Computed values

r2SCAN+rVV10 predicts that one Ar atom on free-standing monolayer 1H-MoSe2 with O in place of one Se of the upper face (remark: r2SCAN+rVV10 missed its lab check on the few such cases measured; bonds of the sheet break open; new bonds form within the sheet) has a ΔE$_{TS}$ for permeation (vs. free gas) of 8.50 eV.
HSE06 gives Ir on Al's site in GaAlSb2 (space group P-4m2) (an ordered alloy) (remark: spin-orbit coupling matters here, and is left out; less sure for a partly filled d or f shell; a lower state may be missing) a donor level (+/0) above E$_v$ of 0.33 eV, a donor level (+/0) below E$_c$ of 0.77 eV, an acceptor level (0/-) above E$_v$ of 0.73 eV and an acceptor level (0/-) below E$_c$ of 0.37 eV.